DFT results

compound	case	functional	remark	core-level C 1s binding-energy shift (relative to C bonded to 3 H and C in gaseous iPrOH) [eV]
amorphous SiO₂ after drying, with 1.4 free OH/nm² and exposed, strained Si centers	C atom (in C3H7O; bonded to 3 H and C; one of 2 alike) of reacted iPrOH (split into C3H7O (on Si) and H (on O)), adsorbed at an areal density of 0.69/nm²	HSE06 ΔSCF on r²SCAN+rVV10 geometries	not checked against measurements; one small patch, and a learned potential made the glass; the surface is metastable, as it has a lower form; other products may be lower	-0.34